gaseous PH(SiH3), name: hydrido(silyl)phosphorus | ωB97M-V//ωB97X-D3(BJ) | P 3p share of the orbital emptied by vertical ionization: 91 % | H 1s share of the orbital emptied by vertical ionization: 8 % | root-mean-square radius of the orbital emptied by vertical ionization: 1.6 Å
gaseous PHEt, name: ethylhydridophosphorus | ωB97M-V//ωB97X-D3(BJ) | P 3p share of the orbital emptied by vertical ionization: 93 % | H 1s share of the orbital emptied by vertical ionization: 5 % | root-mean-square radius of the orbital emptied by vertical ionization: 1.5 Å